Calculated properties

Calculations on Y4Al3GaO12 [P-1] with HSE06+BSE yield a BSE refractive index at 589 nm of 2.039. With HSE06+BSE, we obtain for MgSnSiO5 [Cc] a BSE refractive index at 589 nm of 1.857. Calculations on Ca3Tl3SeS2Cl3 [Cm] with HSE06+BSE yield a BSE refractive index at 589 nm of 2.520. Calculations on w-BN [P63mc] (-4.5% uniaxial strain along [11-20]) with G0W0+BSE yield a BSE refractive index at 589 nm of 2.187. Measurements on unstrained BN (phase not stated) find a refractive index of 2.117 (at 589 nm, cation coordination 4, mean if anisotropic).